Formula; Space group; System; Functional; Remark; Result
amorphous In-Ga-Zn oxide (In:Ga:Zn = 2:1:2); -; "O atom (bonded to 2 In, 1 Ga and 1 Zn; 2.73 Å from the defect) at interstitial H (charge -1; as H on metal; nearest metals In at 1.8 Å, In at 2.0 Å, In at 3.0 Å, Ga at 3.0 Å and Zn at 3.2 Å)"; DFT (r2SCAN); "not checked against measurements; a learned potential made the glass; usually not the lowest form at this charge; without the cell's charged background, about 0.2 eV higher per unit of positive charge; with the core hole its sign may differ"; "initial-state O 1s core-level shift (CLS) from the mean O binding energy in the defect-free film 0.37 eV; initial-state oxygen 1s core-electron binding energy minus that of the same atom without the defect -0.15 eV"
*SiH3 → *SiH2 + *H over Ir(111); -; -; RPBE//rev-vdW-DF2; no saddle was found on the path; top of the proposed energy profile, referenced to the adsorbed reactant 0.00 eV
HfO2; Pca21; Ta migration by the interstitial mechanism, path: the lowest for long-range travel along one line, charge +2; DFT (r2SCAN); "depends on the cell's size; a rival form or path lies close; the supercell may bias an open shell's anisotropy; not checked against measurements"; "slope of migration energy vs. tensile biaxial strain in the (001) plane -148 meV/%; slope of the hopping barrier versus tensile strain for uniaxial loading along [100] -97 meV/%"
gas-phase dissociative ionization e⁻ + LaCl3(OMe2) → LaCl2(OMe2) + Cl⁺ + 2 e⁻; -; -; ωB97M-V//ωB97X-D3(BJ); not checked against measurements; reaction threshold energy from thermochemistry at 0 K 18.63 eV
gallium zinc oxide (amorphous, 1 Ga per 1 Zn); -; "Zn atom (bonded to 4 O; 1.83 Å from the defect) at an O vacancy (charge 0; the missing O was bonded to 1 Ga and 3 Zn; nearest metals Ga at 1.6 Å, Zn at 1.8 Å, Zn at 2.5 Å, Zn at 2.7 Å and Ga at 3.6 Å)"; DFT (r2SCAN); "such values missed their lab check; a learned potential made the glass"; "electric quadrupole interaction constant C_Q(⁶⁷Zn) 20.5 MHz; quadrupole asymmetry parameter η 0.78"
gas-phase reaction SbMe2I → SbMe2 + I; -; -; PBE0-D3(BJ); -; "Sb-I internuclear distance to the outgoing ligand in the undissociated reactant 2.735 Å; total Mayer-Wiberg bond order to the leaving ligand 0.91; inverse compliance constant of the breaking bond 142 N/m; atoms-in-molecules (AIM) charge on the leaving ligand in the reactant -0.42 e; electronic bond dissociation energy without fragment relaxation 270 kJ/mol"
amorphous SiO2 with a surface OH density of 4.1 nm⁻²; -; "O atom (in a molecule with no bond to the surface; bonded to H and C; accepting an H bond from O, donating an H bond to O) of intact adsorbed iPrOH, surface coverage 0.69 nm⁻²"; HSE06 ΔSCF on r2SCAN+rVV10 geometries; "its lab check passed, but had no case like this; one small patch, and a learned potential made the glass; the surface is metastable, as it has a lower form"; "O 1s binding energy (referenced to the vacuum level of the adsorbate-free surface, calibrated to one measured line) 538.29 eV; O 1s CLS relative to the substrate component 0.12 eV"
the reaction RhCl(CO)* → RhCl* + CO* on Rh(111); -; -; harmonic transition-state theory on RPBE//rev-vdW-DF2; an earlier saddle may be higher; "base-10 logarithm of the forward reaction rate constant in s⁻¹ at 200 °C 6.1; base-10 logarithm of the forward reaction rate constant in s⁻¹ at 300 °C 7.2; base-10 logarithm of the forward reaction rate constant in s⁻¹ at 400 °C 8.0; log10 of the reverse rate coefficient in s⁻¹ per surface site at 300 °C, for unit coverages of the reacting species 11.7"